DFT (LDA) run on TaRhCo2 (P4/mmm) (remark: without LO-TO splitting) finished: highest Γ-point phonon frequency = 264 cm⁻¹